First-principles data

r²SCAN+rVV10 run on dimethylaluminium isopropoxide adsorbed on bare aluminum (111), coverage 0.91 per nm², intact finished: work function change on adsorption = -0.43 eV
rev-vdW-DF2 run on Al(CH3CH(CH2)CH3)(iPr-amd) adsorbed on Al-terminated Ni2Al3(10-11), iPr-amd: N,N'-diisopropylacetamidinate finished: work function change on adsorption (one adsorbate per 1.93 nm²) = -0.46 eV, highest harmonic wavenumber of the adsorbate = 3049 cm-1